Computed values

Calculations on Ga3Fe5Ge2 (Cmcm) with r2SCAN meta-GGA yield a bulk modulus B0 of 123 GPa.
Calculations on BaFe2O4 (barium monoferrite) (Cmc21) with r²SCAN+U yield a G of 32 GPa and a modulus of elasticity of 85 GPa.
Calculations on a (041) slab of Al3Pt4La2 (Cmce) with r2SCAN meta-GGA yield an electron work function of 3.48 eV.
Calculations on a (100) slab of AlMn4V3 (Im-3m) with r²SCAN+rVV10 yield a γ_surf of 2.35 J/m2.
With r2SCAN meta-GGA, we obtain for AlFe5Mn2 (P4/mmm) a ρ of 7.09 g/cm³, a decomposition energy ΔEd (compound minus competing phases) of 77 meV/atom, a cohesive energy per atom of 4.20 eV/atom and a density of states at the Fermi level of 0.45 per eV per atom.
With Boltzmann equation in r²SCAN, with Te's mass set to 32.1, we obtain for BeHg2Te3 (Cmc21) (temperature: 300, mass of: Te, mass: 32.1) a coherence fraction κC/(κP + κC) at 300 K from r2SCAN BTE calculations with one element's mass modified of 13.86 %, a 4-phonon to total scattering rate ratio τ_4ph⁻¹/τ_tot⁻¹ for heat-carrying modes with one element's mass rescaled (phonon BTE, r2SCAN, 300 K) of 24.1 %, a phonon mean free path at 50% cumulative lattice thermal conductivity at 300 K (BTE, r2SCAN, one element's mass changed) of 59.0 nm, a κL along a at 300 K (BTE, r2SCAN, one element's mass modified) of 0.62 W m-1 K-1, a κl,b (300 K, BTE, r2SCAN, mass substitution on one element) of 0.68 W m-1 K-1 and a c-axis lattice thermal conductivity at 300 K from the Boltzmann transport equation in r2SCAN with the atomic mass of one element altered of 0.97 W m-1 K-1.
With r2SCAN meta-GGA, we obtain for NiY4S3 (R-3m) an average volume per atom of 21.5 Å3/atom.
Calculations on Cu2ZnSiTe4 (I-4) with HSE06 hybrid DFT yield a calculated direct band gap of 1.45 eV. As measured, Cu2ZnSiTe4 (tetragonal, I-42m) has a band gap of 1.47 eV.
With Boltzmann transport at a constant relaxation time (r²SCAN's bands fitted to HSE06's, with spin-orbit coupling), we obtain for PdNa2O2 (Immm) (temperature: 600, bands: hse06, doping: 19) a S (p = 10¹⁹ cm⁻³, T = 600 K, constant τ) of 618 μV K⁻¹, a transport effective mass at a hole density of 10¹⁹ cm⁻³ and 600 K of 2.79 m₀, a p-type complexity factor Nv*K* at 600 K and p = 10¹⁹ cm⁻³ of 3.2, a p-type PF_max (600 K, τ = 10 fs) of 52.4 μW/(cm K²), a maximum p-type power factor along the best axis at 600 K (τ = 10 fs) of 137.5 μW/(cm K²) and a p-type PF_best/PF_worst at 600 K and the optimal doping for the best axis of 17.0.
With r2SCAN meta-GGA, we obtain for Pt7Mn3 (C2/m) an enthalpy of formation of -0.55 eV/atom.
With HSE06 hybrid DFT, we obtain for zinc blende aluminum antimonide a HSE06 BTE lattice thermal conductivity κL in the best-conducting direction at 300 K of 60.56 W m-1 K-1 and a fraction of bulk lattice thermal conductivity retained at a grain size of 50 nm at 300 K (HSE06) of 19.2 %.
Calculations on Zn2Cu3Ca (Cmmm) with r2SCAN meta-GGA yield a bulk modulus B0 of 90 GPa.
With r2SCAN meta-GGA, we obtain for BiBO3 (bismuth orthoborate) (P21/c) a magnetic moment of 0.00 μ_B/atom.
Calculations on a (11-22) slab of Ti3Zn2O8 (P63mc) with r²SCAN+U yield a γ_surf of 1.20 J/m2.
Calculations on the (10-11) surface of CaMg3Bi3 (R3c) with r2SCAN meta-GGA yield a γ_surf of 0.35 J/m2.
With a photodiode's simulation (drift-diffusion, with HSE06's gap and carriers and r²SCAN's spectrum), we obtain for mercury indium sulfide thiospinel (wavelength: 355, thickness: 2000, diameter: 50, bias: 3, gap: HSE06, bands: hse06) a bandwidth (BW) as a photodiode of 9.45 GHz, a quantum efficiency under 355 nm illumination of 100 %, a bandwidth-efficiency product (BEP) of 9.45 GHz and a J_sat of 598.8 A/cm².
Calculations on VNiO4 (C2/c) with r2SCAN meta-GGA yield a G of 56 GPa and a modulus of elasticity of 141 GPa.
With r2SCAN meta-GGA, we obtain for a (001) slab of tetragonal molybdenum monoboride an electron work function of 4.59 eV.
Calculations on Pt3Co2 (I4/mmm) with r2SCAN meta-GGA yield a √⟨v_F²⟩ of 5.85 10⁵ m/s, a plasma frequency for light polarized along a of 7.23 eV, a plasma energy along the b direction of 7.23 eV and an intraband plasma frequency for c-axis polarisation of 5.12 eV.
Calculations on Nb2Te2Se (C2/m) with DFT-LDA yield a magnetic moment of 0.00 μ_B/atom.
Calculations on Ru4Mg4Y5 (I4/m) with phonons alone in r²SCAN, at 300 K yield an electronic mean free path ℓ at T = 300 K from r²SCAN, with any spin–orbit coupling correction included of 6.3 nm and a phonon-limited electrical resistivity at 300 K of 42.90 uOhm cm.
Calculations on Cu5Mn (C2/m) with r2SCAN meta-GGA yield a magnetic moment of 0.69 μ_B/atom.
With r2SCAN meta-GGA, we obtain for MgPd5 (R32) a bulk modulus B0 of 157 GPa.
Calculations on SrRu2O8 (R-3) with r2SCAN meta-GGA yield a G of 14 GPa and a modulus of elasticity of 34 GPa.